First-principles data

crystal	space group	case	theory	result	experiment
SrMgTi$_{2}$O$_{6}$	Fm$\bar{3}$m	-	rigid-ion Morse (force field)	lowest ω$_{opt}$(Γ) (< 0 if imaginary) -172.4 cm⁻¹	-
dhcp Au	-	-	MACE-MPA-0 (machine-learned potential)	lowest ω$_{opt}$(Γ) (< 0 if imaginary) 28.61 cm⁻¹	-
CsBe2BO3F2	R32	-	DFT (r2SCAN)	lowest ω$_{opt}$(Γ) (< 0 if imaginary) 69.70 cm⁻¹; direction-averaged optical dielectric constant 2.237; isotropically averaged refractive index n(λ → ∞) 1.496; optical birefringence (extraordinary minus ordinary) -0.058	size of the birefringence 0.0614 (single crystal, at 546 nm)
CoPtCu$_{2}$	Pmmm	-	EAM (force field)	lowest ω$_{opt}$(Γ) (< 0 if imaginary) 81.00 cm⁻¹	-
KScPBr	R3m	-	DFT (PBE)	lowest ω$_{opt}$(Γ) (< 0 if imaginary) 69.55 cm⁻¹; direction-averaged optical dielectric constant 5.972; isotropically averaged refractive index n(λ → ∞) 2.444; optical birefringence (extraordinary minus ordinary) -0.578	-
cubic Ag$_{2}$O	-	ε$_{biax}$ = -1.6% in the (001) plane	MACE-MPA-0+D3(BJ) (machine-learned potential)	lowest ω$_{opt}$(Γ) (< 0 if imaginary) 24.48 cm⁻¹	-
CaHfMn$_{4}$Si$_{4}$	C2/m	-	PET-OMat-S (machine-learned potential)	lowest ω$_{opt}$(Γ) (< 0 if imaginary) 93.28 cm⁻¹	-
ZrTa2	Fd-3m	-	MACE-MPA-0 (machine-learned potential)	lowest ω$_{opt}$(Γ) (< 0 if imaginary) 52.62 cm⁻¹	-